{"formula": "amorphous 1:3:2 indium-gallium-zinc oxide", "case": "In atom (bonded to 5 O; 3.72 Å from the defect) at an O vacancy holding one H (charge -1; as H on metal; the missing O was bonded to 2 In, 1 Ga and 1 Zn; nearest metals Ga at 1.8 Å, In at 1.9 Å, Zn at 2.6 Å, In at 3.0 Å and Ga at 3.6 Å)", "xc": "LAK on r2SCAN geometries", "remark": "such values missed their lab check, which had only other elements; a learned potential made the glass; it may ionize in a larger cell; metals trap two of the electrons, and in HSE06 such forms are almost never as stable as charge +1", "¹¹⁵In NMR quadrupolar coupling parameter C_Q [MHz]": -291}
{"formula": "a free-standing (100) film of 6 cation layers cut from θ (C2/m) Al2O3", "case": "indexed on a 11.8 × 2.9 × 5.6 Å cell, 2×1 cell, with 3 HF taken up on each face per 33 Å² cell", "xc": "r2SCAN+rVV10", "remark": "not checked against measurements", "interlayer separation Δz between cation planes 1 and 2 (plane 1 at the surface, two-face average) [Å]": 2.846, "interlayer separation Δz between cation planes 2 and 3 (plane 1 at the surface, two-face average) [Å]": 2.878, "interlayer separation Δz between cation planes 3 and 4 (plane 1 at the surface, two-face average) [Å]": 2.843}